Computed values

We ran r2SCAN+rVV10 on Na3AgGeTe4(1 1 0) surface (P-43n) and found that its surface energy γ is 0.3 J/m2.
We ran DFT (r2SCAN) on Th2Pa2O9(0001) surface (P-3m1) and found that its surface energy γ is 0.9 J/m2.
We ran DFT (r2SCAN) on CaLuHf2N4 (P2/m) and found that its calculated density is 10.38 g/cm^3, its energy relative to competing phases is 10 meV per atom, its crystal binding energy relative to isolated atoms is 6.71 eV atom⁻¹ and its DOS at the Fermi level is 0.14 per eV per atom.
We ran DFT (r2SCAN) on Li2Ca2Cu3Zn12(10-14) surface (R-3m) and found that its surface energy γ is 1.2 J/m2.
We ran DFT (r2SCAN) on the (100) surface of Ca3AlO (Pm-3m) and found that its surface energy γ is 0.8 J/m2.
We ran hybrid DFT (HSE06) on Be2TeSe (Pna2_1) and found that its calculated smallest valence-to-conduction band separation at the same k-point is 3.44 eV, its calculated density is 4.76 g/cm^3 and its energy relative to competing phases is 30 meV per atom.
We ran HSE06 with spin-orbit coupling on Bi2Te3 (P6_3/mmc) and found that its energy gap Eg from HSE06 with spin-orbit interaction is 0.36 eV, its E_inv (HSE06, negative for inverted bands) is -0.75 eV and its HSE06 topological band gap is 0.36 eV.
We ran DFT (r2SCAN) on Zr2NTe2 (P-3m1) and found that its second-highest principal plasma energy divided by the highest is 1, its solar absorptance of a flat surface is 50 %, its visible light transmission (VLT) at 10 nm film thickness is 42 %, its localized surface plasmon resonance quality factor −ε1/ε2 at 633 nm is 0.00, its reflectivity at 633 nm is 47 % and its difference in %R between polarizations (λ = 633 nm) is 17 points.
We ran hybrid DFT (HSE06) on Rb2ZnAlAs2Br (I-4m2) and found that its calculated smallest valence-to-conduction band separation at the same k-point is 1.34 eV.
When LiCu3Sn2O6 (C2/m) (temperature: 300) is calculated with Boltzmann equation in PET-MAD, on a structure that the potential relaxed and DFT didn't, the average lattice thermal conductivity at 300 K from the Boltzmann transport equation with a machine-learned potential is 8.13 W m⁻¹ K⁻¹, the lattice thermal conductivity along the most conductive direction at 300 K from the Boltzmann transport equation with a machine-learned potential is 14.21 W m⁻¹ K⁻¹, the κL along the lowest-κ direction at 300 K (MLIP, BTE) is 4.12 W m⁻¹ K⁻¹, the ratio of maximum to minimum directional lattice thermal conductivity at 300 K from the Boltzmann transport equation with a machine learning interatomic potential is 3.45, the mean lattice contribution to the thermal conductivity at 300 K with all elements monoisotopic (Boltzmann equation, machine-learnt potential) is 8.31 W m⁻¹ K⁻¹ and the MLIP-BTE average phonon linewidth normalized by frequency at 300 K is 2.43 %.
When Ti4ON4 (I4/mmm) is calculated with DFT (r2SCAN), the calculated density is 4.83 g/cm^3, the energy relative to competing phases is 45 meV per atom, the crystal binding energy relative to isolated atoms is 6.58 eV atom⁻¹ and the DOS at the Fermi level is 0.26 per eV per atom.
When VWC (P2_12_12) (spin-orbit: if heavy) is calculated with the Boltzmann equation for a metal (on r2SCAN's electron-phonon coupling, with PBEsol's spin-orbit correction), the phonon contribution to the electrical resistivity at 300 K is 37.83 μΩ-cm, the phonon-limited resistivity at 300 K along the most conductive direction (r2SCAN, with any spin-orbit correction) is 24.86 μΩ-cm, the r2SCAN electrical resistivity anisotropy ratio (max/min, including any SOC correction) is 3.03, the electron mean free path at 300 K is 3.6 nm, the Drude relaxation time at 300 K (r2SCAN, with any spin-orbit correction) is 9.9 fs and the ρ(300 K) for 8 nm × 8 nm wire (r2SCAN, SOC-corrected where applicable) is 32.1 μΩ-cm.